Computed values

DFT-PBEsol run on alpha-Ge, bromine substitutional, q = +1 (remark: rough, as its electronic state depends on the k-points; the host's gap nearly or wholly closes in this functional) finished: stretching force constant between Br and Ge (the 4 nearest Ge) = 0.9 eV/Å²